Computed values

We ran r2SCAN+rVV10 on the etch step (*N)HfF3 + HF(g) → *NH + HfF4(g) (HF breaking the last Hf-N back bond; once the site has reacted with 2 HF; Hf in place of the reacting Si atom; the site also has a dative bond to *NH2) on β-Si3N4(0001) (NH2: 6.0 nm⁻², NH: 6.0 nm⁻²) (1.50 nm² cell) and found that its outward dipole difference per cell, μ_final − μ_initial, between the surfaces after and before the step, with any gaseous product desorbed is 0.69 e Å.
When the etch step (*Si)(*SiH)2SiH + HCl(g) → (*SiH)2SiHCl + *SiH (HCl breaking the Si-Si back bond) on Si(110) with a single hydrogen atom chemisorbed on each first-layer silicon atom (1.25 nm² cell) is calculated with r2SCAN+rVV10, the change in outward dipole moment per cell from the initial surface to the transition state is -0.28 e Å, the transition-state Hirshfeld charge of the reacting chlorine atom is -0.14 e, the transition-state Hirshfeld charge of the reacting hydrogen atom is -0.02 e and the outward supercell dipole with surface-bound products minus that of the starting surface is -0.12 e Å.
We ran r2SCAN+rVV10 on the etch step (*O)3SiF + CHF3(g) → (*O)2SiF2 + *OCHF2 (CHF3 breaking the Si-O back bond) on α-cristobalite SiO2(101) with 4.9 single silanols per nm² (1.63 nm² cell) and found that its outward supercell dipole with surface-bound products minus that of the starting surface is -0.10 e Å.